Simulation summary

CuCrO₂ (#63), +3% axial strain in the [100] direction; LDA; theoretical energy gap 1.11 eV [experiment: unstrained CuCrO2 (R-3m): band gap = 3.2 eV]
Ba2CdC3N6 (C2/m); GGA-PBEsol (remark: doubtful); harmonic average of the effective mass of holes over crystal directions 1.177 mₑ